With r2SCAN+rVV10, we obtain for a loss peak (mostly the O-H stretch of weakly hydrogen-bonded OH bonded to Si) in the infrared difference spectrum (after less before, reacting groups only, field normal to the surface, 20 cm-1 line width) of the step O-Ru(EtCp)* + N2H4 → O-Ru(NHNH2)* + EtCpH (earlier: Ru(EtCp)(dmpd) binds at O-H and loses dmpd as Hdmpd; dmpd = 2,4-dimethylpentadienyl) on α-cristobalite SiO2(101) surface with 4.9 single silanol groups per nm² (lateral cell size 1.6 nm²) (remark: such values missed their lab check in r2SCAN+rVV10; the product may have lower forms) a harmonic wavenumber of 3684 cm-1.